First-principles data

According to optB88-vdW//rev-vdW-DF2, CH2CHCH2* → CH2CCH2* + H* on the Al-terminated θ-CuAl2(001) surface (remark: the same calculation in rev-vdW-DF2 missed its lab check) has an activation energy from the adsorbed reactant of 1.39 eV.

At the RPBE//rev-vdW-DF2 level, F atom transfer from adsorbed SiHF to the Si-terminated C54-TiSi2(111) surface, leaving SiH* (remark: the surface itself rearranges) shows an activation energy from the adsorbed reactant of 1.01 eV.

According to optB88-vdW//rev-vdW-DF2, the reaction Ir(CH2CHCHCH2)(Cp)* → Ir(Cp)* + CH2CHCHCH2* on Ir(111) (remark: the same calculation in rev-vdW-DF2 missed its lab check; only an estimate, as no saddle converged) has an activation energy from the adsorbed reactant of 0.69 eV and a saddle-point energy with respect to the gaseous reactant of -0.38 eV.

According to optB88-vdW//rev-vdW-DF2, the reaction AlH3(N(CH3)3)* → AlH3* + N(CH3)3* on Rh(111) (remark: the same calculation in rev-vdW-DF2 missed its lab check; it probably has a faster way to split) has an activation energy from the adsorbed reactant of 1.45 eV and a saddle-point energy with respect to the gaseous reactant of -2.38 eV.

At the RPBE//rev-vdW-DF2 level, the reaction AlH2(dmap)* → AlH2* + dmap* on Al/Ni-terminated NiAl(110) (dmap: 1-dimethylamino-2-propoxide) (remark: only an estimate, as no saddle converged) shows an activation energy from the adsorbed reactant of 1.63 eV and a saddle-point energy with respect to the gaseous reactant of 0.72 eV.

According to rev-vdW-DF2, the reaction Ru(CH3)Cp(CO)* → Ru(CH3)(CO)* + (Cp)* on Ru(0001) (remark: this method missed its lab check; DFT didn't follow the whole path) has an activation energy from the adsorbed reactant of 0.60 eV.

According to rev-vdW-DF2, dissociation of adsorbed AlH2Cl into AlH2* and Cl* on Al-terminated Al3Ti(110) (remark: this method missed its lab check) has an activation energy from the adsorbed reactant of 0.30 eV and a saddle-point energy with respect to the gaseous reactant of -1.59 eV.

According to rev-vdW-DF2, CF2O(ads) → CFO(ads) + F(ads) on the Cu(111) surface (remark: this method missed its lab check) has an activation energy from the adsorbed reactant of 0.48 eV and a saddle-point energy with respect to the gaseous reactant of 0.31 eV.

According to optB88-vdW//rev-vdW-DF2, CHCC dissociation into CH and C2 on the Ni-terminated (100) surface of δ-Ni2Si (lattice axes b < a < c) (remark: the same calculation in rev-vdW-DF2 missed its lab check) has an activation energy from the adsorbed reactant of 1.47 eV.

According to optB88-vdW//rev-vdW-DF2, dissociation of adsorbed TaF4 into TaF3* and F* on Si-terminated TaSi2(10-12) (remark: the same calculation in rev-vdW-DF2 missed its lab check; the barrier may be far too high, as the path may not begin at the reactant's lowest pose) has an activation energy from the adsorbed reactant of 0.73 eV.

According to optB88-vdW//rev-vdW-DF2, the reaction SiH3N(CH3)2* → SiH2N(CH3)2* + H* on Si-terminated NiSi2(111) (remark: the same calculation in rev-vdW-DF2 missed its lab check) has an activation energy from the adsorbed reactant of 0.33 eV and a saddle-point energy with respect to the gaseous reactant of -0.64 eV.

At the RPBE//rev-vdW-DF2 level, the reaction MoCp2* → Mo(cyclo[CCHCHCHCH])(Cp)* + H* on Mo(110) shows an activation energy from the adsorbed reactant of 0.87 eV.

According to RPBE//rev-vdW-DF2, the reaction SiH3OCH(CH2N(CH3)2)(CH3)* → dmap* + SiH3* on Ni(111) (dmap: 1-dimethylamino-2-propoxide) (remark: the path may rise further; it probably has a faster way to split; only an estimate, as no saddle converged; further bonds break past the saddle; the reactant is unbound in this method, so this means little) has an activation energy from the adsorbed reactant of 0.08 eV.

According to rev-vdW-DF2, the decomposition of adsorbed Al(CH3CH(CH2)CH3)3Cl to adsorbed Al(CH3CH(CH2)CH3)3 and adsorbed Cl on γ-TiAl(110) with Al termination (remark: this method missed its lab check) has an activation energy from the adsorbed reactant of 0.67 eV.

According to r²SCAN+rVV10//rev-vdW-DF2, the reaction CoO(acac)* → Co(acac)* + O* on Co(0001) (acac: acetylacetonate) (remark: the same calculation in rev-vdW-DF2 missed its lab check; the saddle has no imaginary mode on a rigid slab) has an activation energy from the adsorbed reactant of 0.42 eV.

According to RPBE//rev-vdW-DF2, *Ti(NH)Br3 → *Ti(NH)Br2 + *Br on the N/Ti-terminated TiN(100) facet has an activation energy from the adsorbed reactant of 0.57 eV.

At the r²SCAN+rVV10//rev-vdW-DF2 level, scission of surface-bound CH3NH into surface-bound CH3 and NH on the Si/Ti termination of Ti5Si3(0001) (remark: the same calculation in rev-vdW-DF2 missed its lab check; run without spin, with rev-vdW-DF2's change with spin added; the program warned about an electronic state) shows an activation energy from the adsorbed reactant of 0.89 eV.

According to optB88-vdW//rev-vdW-DF2, SiF2I2* dissociation to SiFI2* + F* over the hexagonal MoSi2(10-11) surface with Si termination (remark: the same calculation in rev-vdW-DF2 missed its lab check) has an activation energy from the adsorbed reactant of 0.85 eV and a saddle-point energy with respect to the gaseous reactant of 0.19 eV.

At the r²SCAN+rVV10//rev-vdW-DF2 level, the reaction Ru(Me-amd)(CO)* → Ru(CO)* + Me-amd* on Ru/Si-terminated CsCl-type RuSi(110) (Me-amd: N,N'-dimethylacetamidinate) (remark: the same calculation in rev-vdW-DF2 missed its lab check) shows an activation energy from the adsorbed reactant of 0.93 eV.

According to r²SCAN+rVV10//rev-vdW-DF2, loss of one Br atom from adsorbed SiH2Br2 to the surface, forming SiH2Br* and Br*, on Si-terminated WSi2(112) in the tetragonal phase (remark: the same calculation in rev-vdW-DF2 missed its lab check) has an activation energy from the adsorbed reactant of 0.20 eV and a saddle-point energy with respect to the gaseous reactant of -0.28 eV.

At the r²SCAN+rVV10//rev-vdW-DF2 level, CH3C(O)CHC(CH2)O ligand loss from adsorbed Ni(CH3C(O)CHC(CH2)O)(acac) giving surface-bound Ni(acac) and CH3C(O)CHC(CH2)O species on NiSi(111) (Ni/Si-terminated) (acac: acetylacetonate) (remark: the same calculation in rev-vdW-DF2 missed its lab check; close to its periodic image, so may depend on the cell's size; the surface itself rearranges; the barrier may be too low, as DFT didn't follow the whole path) shows an activation energy from the adsorbed reactant of 0.63 eV.

At the optB88-vdW//rev-vdW-DF2 level, the TiSi(210) surface reaction SiH2Cl* → SiH2* + Cl* (Si-terminated slab, cell edges b < c < a) (remark: the same calculation in rev-vdW-DF2 missed its lab check) shows an activation energy from the adsorbed reactant of 0.05 eV.

According to RPBE//rev-vdW-DF2, the reaction CoCp(CO)* → Co(CO)* + (Cp)* on Al/Co-terminated CoAl(110) (remark: may include the slab's own magnetism; DFT didn't follow the whole path) has an activation energy from the adsorbed reactant of 1.42 eV.

According to optB88-vdW//rev-vdW-DF2, W(C2H5)_ads → W_ads + C2H5_ads on tungsten (110) (remark: the same calculation in rev-vdW-DF2 missed its lab check) has an activation energy from the adsorbed reactant of 0.33 eV.

According to rev-vdW-DF2, the reaction SiI3CH3* → CH3* + SiI3* on Si-terminated PtSi(011) (axes b < a < c) (remark: this method missed its lab check; only an estimate, as no saddle converged; further bonds break past the saddle) has an activation energy from the adsorbed reactant of 1.44 eV and a saddle-point energy with respect to the gaseous reactant of 0.75 eV.